First-principles data

compound & space group & case & method & DOS within ~0.4 eV of E_F [states/eV per atom] \\
\hline
MoNb5CN5 & P3m1 & at 8 GPa & GGA-PBE & 0.483 \\